Simulation summary

Calculations on the O–O complex (Oᵢ–Oᵢ) in low quartz (SiO₂) (charge -1, spin 1/2, about C1 symmetry, nucleus: O with 1 O at 1.31 Å and 1 Si at 1.97 Å, part of the defect, 1.31 Å from the atom with the most spin) with HSE06 yield an isotropic ¹⁷O hyperfine coupling a of -40.4 MHz, an axial ¹⁷O hyperfine coupling b (A∥ = a + 2b) of -78.9 MHz, a quadrupole coupling eQVzz/h of ¹⁷O of -13.6 MHz, a field-gradient asymmetry η of 0.85, a net spin on the atom (in its Voronoi cell) of 0.443 electrons and a net s spin on the atom (in its PAW sphere) of 0.007 electrons.

Calculations on a surface In atom (bonded to 5 O, and to Cl of the adsorbate; 1.2 Å below the adsorbate-free surface's top heavy atom) beside reacted TaCl5 (split into Cl4Ta (on In and O) and Cl (on Ga)) on amorphous InGaZnO4 with 6.9 OH per nm² (coverage 0.86 per nm²) with HSE06 ΔSCF on r2SCAN+rVV10 geometries (remark: its lab check passed, but had no case like this; one small patch, and a learned potential made the glass; the surface is metastable, as it has a lower form; its calibration, in a metal, may not carry over; other products may be lower) yield a core-level In 3d5/2 binding energy (from the vacuum level of the adsorbate-free surface, calibrated to one measured line) of 449.65 eV.

Calculations on H at an interstitial site (Hᵢ) in wurtzite AlN [#186] (charge state +1) with r²SCAN yield a Bader charge of Al (one atom 3.3 Å from the defect's centre) of 2.40 e, a Bader charge of N (one atom 4.1 Å from the defect's centre) of -2.44 e and a Bader charge of Al (mean over 3 atoms 4.2 Å from the defect's centre) of 2.39 e.

With r2SCAN+rVV10 on r2SCAN geometries, we obtain for one impact of a neutral 25 eV Ar atom on fluorinated (-111) surface of monoclinic HfO₂ with 18.3 fluorine atoms per square nanometer (incident along the normal, aimed at a point 0.1 Å from the highest Hf atom, on a line that passes 0.54 Å from F 1.8 Å above the top and 0.10 Å from Hf at the top, slab at 0 K, at the moment of the greatest force on the projectile) (remark: not checked against measurements; one trajectory, not a mean) a potential energy (relative to the slab at rest and the projectile far away) of 8.95 eV.

With r2SCAN molecular dynamics, we obtain for one impact of a neutral 8 eV He atom on pristine W(100) (normal incidence, impact parameters 1.81 and 1.89 Å to two top-layer W atoms, slab at 0 K, depth measured from the topmost host atom, positive inward) (remark: one trajectory, not a mean) a kinetic energy of the projectile (at 26.5 fs) of 1.36 eV, a kinetic energy of the projectile (at 33.8 fs) of 0.03 eV, a kinetic energy of the projectile (at 45.9 fs) of 2.49 eV, a kinetic energy of the projectile (at 55.9 fs) of 4.88 eV, a kinetic energy of the projectile (at 60 fs) of 5.59 eV and a kinetic energy of the projectile (at 67.7 fs) of 6.14 eV.

With r²SCAN, we obtain for the F-doped (11-22)[1-100] symmetric tilt GB in hcp Ru (solute on the most highly compressed Ru site, 0.95 nm² of boundary per solute atom) (remark: this method missed its lab check) a segregation energy from a substitutional site in bulk Ru (negative if bound) of -0.23 eV.

With HSE06-D3(BJ)//r2SCAN+rVV10, we obtain for the etch step (*N)3Si(NH2) + H2O(g) → (*N)3Si(OH) + NH3(g) (H2O replacing NH2) on NH₂/NH-terminated β-Si₃N₄(10-10) (4.5 NH₂/nm², 4.5 NH/nm²) (cell area 1.32 nm²) (remark: not checked against measurements) an adsorption energy before reaction (negative if bound) of -0.58 eV, a reaction energy (from the separated reactants to the separated products) of -0.59 eV, a reaction energy (from the separated reactants to the separated products, at the best site found) of -0.71 eV, a reaction energy (from the separated reactants to the adsorbed products, before desorption) of -1.01 eV and a desorption energy of the gaseous product of 0.42 eV.

With LDA, we obtain for rutile TiO2 with 1 Al for Ti and 1 F for O in 8 formula units (lowest arrangement found, (101) film clamped to the lattice of MoO2, space group P1, the ideal rutile cell's axes) (remark: not checked against measurements; functionals disagree on how polar it is; for one orientation of the dopants; undoped rutile TiO2 comes out much too soft; includes local shifts around the defects) a mean polar displacement of Ti along a of 0.003 Å, a mean polar displacement of Ti along b of 0.046 Å and a mean polar displacement of Ti along c of 0.069 Å.